SrCd2O3 in Immm, No. 71 (in the SrZn2O3 lattice) was studied in hybrid DFT (HSE06), where its calculated band gap equals 1.4 eV.

Within HSE12s, TiVGe in I4/mmm, No. 139 is found to have a density of states within about 0.2 eV of the Fermi level of 0.440 states/eV per atom.

Within r²SCAN+SOC, Ti3Ru in P4/mmm, No. 123 is found to have a density of states within about 0.2 eV of the Fermi level of 1.182 states/eV per atom and an energy relative to the Immm structure of 46.36 meV/atom.

CsBaAs in P4/nmm, No. 129 was studied in DFT (PBEsol), where its calculated band gap equals 0.8 eV.

Within DFT (PBEsol), AgS2 in Pa-3, No. 205 (remark: without LO-TO splitting) is found to have a highest zone-center phonon frequency of 534 cm-1.

Within r²SCAN0, Ca2HgP2 in I4/mmm, No. 139 (in the Sr2HgP2 lattice) is found to have a calculated band gap of 1.8 eV.

Within HLE17, AgGaP2Se6 in C2, No. 5 is found to have a hole mass (harmonic mean over directions) of 0.825 m_e.

Within SCAN, L12 NbRu3 in Pm-3m, No. 221 (-1% uniaxial strain parallel to [001]) is found to have a volume of 14 Å³/atom.

Within hybrid DFT (HSE06), Mg3ZnS2SeTe in Pm, No. 6 (remark: doubtful: it includes the strain energy of another functional's geometry) is found to have an energy of mixing from Zn4S2SeTe and Mg4S2SeTe in the Pm structure of -20.10 meV/atom.

Within DFT (PBEsol), BaSn2O3 in C2/c (+1.5% shear strain between [001] and [010]) is found to have an energy relative to the unstrained cell of 0.262 meV/atom and a shear stress of 0.286 GPa.

γ-InSe in R3m, No. 160 (+4.5% shear, axes [1-100] and [0001]) was studied in rVV10, where its energy relative to the unstrained cell equals 2.151 meV/atom and its shear stress equals 0.522 GPa.

pyrite PtN2 ((001)-plane biaxial strain: +2.4%, cell clamped out of plane) was studied in PET-MAD-S 1.6 (machine-learned potential), where its energy relative to the unstrained cell equals 23.78 meV/atom and its mean in-plane stress, positive in tension equals 16.06 GPa.

Within PET-OMat-S (machine-learned potential), ordered TiIn0.5Al1.5 in Cmmm, No. 65 (remark: without LO-TO splitting) is found to have a highest zone-center phonon frequency of 333 cm-1.

NaH2N in P-421m, No. 113 was studied in DD-RSH-CAM, where its calculated band gap equals 6.1 eV.

As measured, CaO (Fm-3m) has a band gap of 7.03 eV. CaO in P63/mmc, No. 194 was studied in hybrid DFT (HSE06), where its calculated band gap equals 4.8 eV.

Within DFT (PBEsol), Ba3SrI4Br4 in Pm, No. 6 is found to have a mean electronic relative permittivity of 4.346 and a long-wavelength refractive index (mean over directions) of 2.085.

Within DFT (PBEsol), Pt5PdGe2Si in Amm2 is found to have a phonon-limited resistivity at 300 K of 26 μΩ cm.

Within DFT (r2SCAN), Pb6CdSe7 in I4/mmm, No. 139 (+0.5% equibiaxial strain in (110)) is found to have a volume of 29 Å³/atom.

Sn2Pb3Se2Te3 in R3m, No. 160 was studied in AM05 (remark: doubtful: it includes the strain energy of another functional's geometry), where its formation energy equals -0.4 eV/atom.

K2PbSnAs2 in P3m1, No. 156 was studied in LAK, where its calculated smallest direct gap equals 0.658 eV.

B2 CoAl in Pm-3m, No. 221 (+1% equibiaxial strain in (111)) was studied in MS2, where its volume equals 11 Å³/atom.

Within DFT (PBEsol), CsInBr3 in Fm-3m, No. 225 (remark: without LO-TO splitting) is found to have a highest zone-center phonon frequency of 158 cm-1.

RhB in P-6m2 was studied in DFT (r2SCAN) (remark: doubtful), where its Drude plasma energy (along c) equals 2.644 eV.

Within PET-OMAD-S (machine-learned potential), Mg3Zr2TiN6 in C2/m, No. 12 is found to have a shear modulus (Hill average) of 133.3 GPa, a Young's modulus (Hill average) of 324.7 GPa, a highest zone-centre vibration of the computed cell of 675.3 cm⁻¹, an energy of mixing from MgTiN2 and MgZrN2 in the R-3m structure of 22.11 meV/atom, a Poisson's ratio (Hill average) of 0.218 and a longitudinal speed of sound in a polycrystal of 8.625 km/s.